intermediate in the aqueous cleavage of the Si-H bond of SiH(SiH3)2-H (a cluster model of silicon) by NH2O⁻, 3 further explicit waters, etchant at 1 mol/L, associative path; at this point: adduct | B3LYP-D4/C-PCM | Si-H distance (bond to the leaving group): 1.501 Å | Si-O distance (new bond): 1.950 Å | angle between the new bond and the bond to the leaving group: 87 degrees
Al8Mo3 (C2/m), 0.2 at% Mo above stoichiometry, axes chosen so that β = 101° | r2SCAN + dilute-defect thermodynamics (remark: this method missed its lab check on diffusion in compounds) | effective activation energy at 300 °C of diffusion by the Al vacancy, formation plus migration (along c): 2.76 eV | effective activation energy at 300 °C of diffusion by the Al interstitial, formation plus migration (along c): 5.83 eV
hafnium dioxide (Pca21), V_O, O site in a shell of 4 Hf, mean radius 2.18 Å, charge states 0 and -1 with net moments of 0 μB and 1 μB respectively | DD-r2SCAN (remark: such values missed their lab check) | vertical emission energy if radiative (electron capture at charge 0): 0.30 eV | vertical photoionization energy (electron release from charge -1): 2.02 eV | vertical emission energy if radiative (hole capture at charge -1): 4.85 eV | vertical photoionization energy (hole release from charge 0): 6.57 eV
sapphire (aluminium oxide), Sn_Al, charge 0, spin 1/2, about C3 symmetry, nucleus: O with 3 Al at 1.85 to 1.97 Å and 1 Sn at 2.21 Å, 2.21 Å from the atom with the most spin, mean of 3 alike | HSE06 (remark: this charge is never the stable one) | principal ¹⁷O hyperfine value (smallest in size): -26.0 MHz | principal ¹⁷O hyperfine value (middle in size): -26.1 MHz | principal ¹⁷O hyperfine value (largest in size): -42.4 MHz | core-polarization part of the isotropic ¹⁷O hyperfine coupling: 3.85 MHz
an O vacancy with added H and F near the interface of amorphous SiO2 on amorphous InGaZnO4 (model 2), 6.6 Å into the amorphous InGaZnO4 from interface 1 | HSE06 (remark: one site in one model) | net spin moment (charge state +2): 0.00 μB
pair of bare Cu(111) and, as its reference, amorphous SiO2 with 4.1 OH/nm², initial uptake of MoCl5 after the inhibitor pyridine (100 Pa; a full layer wherever it stays), partial pressure of the precursor: 10 Pa | transition-state theory on rev-vdW-DF2//r2SCAN+rVV10 (no better than guessing on published processes) (remark: this method missed its lab check on sticking probabilities; first steps on ideal surfaces, not a film's selectivity; one patch of a glass that a learned potential made; the slab has a lower form; this approach missed its lab check on selectivity) | log10 of the uptake rate on Cu(111) over that on SiO2 (250 °C): 2.0 | log10 of the uptake rate on Cu(111) over that on SiO2 (400 °C): 2.5 | log10 of the uptake rate on Cu(111) over that on SiO2 (550 °C): 1.9
α-quartz silicon dioxide, Al_Si-N_O complex, charge +1, spin 1/2, about C1 symmetry, nucleus: O with 1 N at 1.34 Å and 1 Si at 1.73 Å, 1.34 Å from the atom with the most spin | r2SCAN on HSE06 geometries (remark: in a test radical the isotropic part was over 25% off the all-electron value) | isotropic ¹⁷O hyperfine coupling a: -46.4 MHz | axial ¹⁷O hyperfine coupling b (A∥ = a + 2b): -47.9 MHz
dissociation of adsorbed CH3CNHCH2 into adsorbed CH3CNHCH and H on Rh(111) | rev-vdW-DF2 (remark: not checked against measurements) | reaction energy (each species adsorbed separately): -0.22 eV
cobalt monosilicide (P213), O_i, O incorporated from H2O with loss of H2, at its preferred site coordinated to 2 Si and 2 Co | PBEsol on rescaled r2SCAN geometries (remark: not checked against measurements) | solution energy (without zero-point energy): 3.81 eV | solution energy (with zero-point energy from r2SCAN): 3.63 eV
interstitial N at the coincidence interface of Si-terminated CoSi2(111) with β-Si3N4(0001), solute coverage 1 atom per 0.49 nm², 4:1 coincidence cell, 0° rotation, Si3N4 strained -1.2% and -1.2% | RPBE (remark: the same calculation in r2SCAN missed its lab check; an idealized interface, with no sites tried inside the Si3N4; the fracture surfaces are metastable) | Rice-Wang change in the work of separation per solute atom (negative if embrittling) (solute on the CoSi2 fracture surface): 0.74 eV
substitutional F at the O site in a-InGaZnO with In:Ga:Zn = 1:1:2, on a host O site, original nearest neighbours Ga (1.86 Å), Ga (1.88 Å) and Zn (1.99 Å) | DD-PBE0 (remark: a learned potential made the glass; not checked against measurements; one site in one model; the ion has left its site, so it's more like an interstitial near a neutral vacancy; includes a lasting rearrangement of the glass) | transition level below conduction band (+1/-1): -0.21 eV
O vacancy near the interface of amorphous Al2O3 on cubic bixbyite In2O3(001), 5.1 Å into the amorphous Al2O3 from interface 2, total charge +1, reaction: H in the O vacancy → the vacancy + H on a nearby anion | r²SCAN (remark: one path at one site in one model; an end point may not be fully relaxed; the end is hardly a minimum; the products have a lower arrangement; only H's modes are counted, with one too many at the saddle; not checked against measurements) | zero-point correction to the forward barrier (with hydrogen): 0.046 eV | zero-point correction to the forward barrier (with deuterium): 0.033 eV | zero-point correction to the reverse barrier (with hydrogen): -0.031 eV | zero-point correction to the reverse barrier (with deuterium): -0.022 eV | zero-point correction to the reaction energy (with hydrogen): 0.077 eV | zero-point correction to the reaction energy (with deuterium): 0.055 eV
pristine (001) facet of monoclinic-phase WO3, ordered monolayer of the thiol C8H18S (R-SH → RS* + H*, R = octyl, H* on a surface anion) | rev-vdW-DF2 (remark: not checked against measurements; a small difference, which magnifies errors; at one density or more, protons moved, so the layer isn't quite the equation's product) | reaction energy per added molecule (on going from 1.84 to 3.69 per nm², negative if favourable): -1.6 eV
osmium monosilicide (Pm-3m), off-stoichiometric, +0.2 at.% Si | PBEsol + dilute-defect thermodynamics (remark: the same calculation in r2SCAN missed its lab check on diffusion in compounds) | effective activation energy at 300 °C of diffusion by the Os vacancy, formation plus migration: 4.58 eV | effective activation energy at 300 °C of diffusion by the Si vacancy, formation plus migration: 4.50 eV | effective activation energy at 300 °C of diffusion by the Os antisite-vacancy pair, formation plus migration: 10.11 eV | effective activation energy at 300 °C of diffusion by the Si antisite-vacancy pair, formation plus migration: 3.33 eV | effective activation energy at 300 °C of diffusion by the Si interstitial, formation plus migration: 5.58 eV
amorphous 1:4:1 indium-gallium-zinc oxide, O atom (bonded to 2 In and 2 Ga; 2.50 Å from the defect) at an O vacancy holding one H (charge -1; as H on metal; the missing O was bonded to 1 In and 2 Ga; nearest metals Ga at 1.7 Å, In at 1.8 Å, Ga at 2.3 Å, Ga at 3.2 Å and Ga at 3.3 Å) | LAK on r2SCAN geometries (remark: such values missed their lab check; a learned potential made the glass; metals trap two of the electrons, and in HSE06 such forms are almost never as stable as charge +1) | quadrupole coupling C_Q of ¹⁷O: 3.01 MHz
AuCu3-type LuPt3, crystal structure from r2SCAN | HSE06 + Boltzmann transport with a constant mean free path (remark: the same calculation in r2SCAN missed its lab check) | ordinary weak-field Hall coefficient at 295 K (negative if electron-like): 3.13 ×10⁻¹⁰ m³/C
(110)-oriented silicon with hydrogen surface termination outside the reaction site, band of the symmetric As-H stretch of AsH2 bonded to Si (mixed with the Si-H stretch of SiH bonded to three Si; one mode per cell) at the reacting site after the step AsH3(g) → AsH2* + H* (at two bonded surface atoms (bare Si and bare Si)), slab model with a cell area of 1.3 nm² | r2SCAN+rVV10 (remark: the product may have lower forms) | mean length of the stretching bonds: 1.520 Å | Cartesian force constant between the bond's two atoms (along the bond): 16.7 eV/Å² | share of the named motion in the band: 55 %
initial complex of Ni(CH2CHCH2)2 with Al(CH3)3 on the gas-phase ligand-exchange pathway to Ni(CH2CHCH2)(CH3) + Al(CH2CHCH2)(CH3)2, spin multiplicity 1 | PBE0-D3(BJ)//ωB97X-D3(BJ) (remark: not checked against measurements) | enthalpy at 298 K relative to the separated reactants: -24.1 kJ/mol
wurtzite-type Al0.67Sc0.33N doped with calcium on 4.17% of the cation sites and oxygen on 4.17% of the anion sites, single-domain, fully relaxed Al30Sc16Ca2N46O2 supercell, one special quasi-random structure | LDA (remark: not checked against measurements) | elastic constant C11: 295 GPa | elastic constant C12: 164 GPa | elastic constant C13: 138 GPa | elastic constant C33: 164 GPa | elastic constant C44: 104 GPa
gas-phase reaction EtCpH → cyclo[C(CHCH3)CHCHCHCH] + H2, EtCpH: 1-ethylcyclopentadiene | ωB97M-V//PBE0-D3(BJ) (remark: not checked against measurements) | reaction enthalpy at 298 K: 111.7 kJ/mol
the gas-phase dissociation Hdmae⁺ → (CH3)2NCH2CH2 + OH⁺, parent molecule: 2-dimethylaminoethanol | ωB97M-V//ωB97X-D3(BJ) (remark: not checked against measurements) | dissociation energy at 0 K: 9.45 eV
gaseous Os(OH)4, name: tetrahydroxoosmium | PBE0-D3(BJ)//ωB97X-D3(BJ) (remark: a ground state's spin is unsure) | electronic energy of the singlet relative to the triplet: 0.03 eV | electronic energy of the quintet relative to the triplet: 0.02 eV
4H-carborundum, Co_Si, polytype 4H, site Si_h, q = +1, carrier scattering excluded, direction-averaged | HSE06 (partly with r2SCAN force constants) + T-matrix and Boltzmann transport (remark: the same calculation in r2SCAN missed its lab check on dopants that give free carriers; the defect's scattering is probably a little low; from a small supercell, whose images affect the defect strongly) | threshold defect concentration (lowering the lattice thermal conductivity at 300 K by 10%): 6.6e+18 cm⁻³ | threshold defect concentration (lowering the lattice thermal conductivity at 300 K by 50%): 1.2e+20 cm⁻³
3C-SiC (F-43m) with Bi on 6.25% of the Si sites (3.0×10²¹ cm⁻³), periodic array of neutral dopants, at the undoped r2SCAN lattice, no spin-orbit coupling | TASK on r2SCAN geometries (remark: not checked against measurements) | number of free electrons per dopant: 1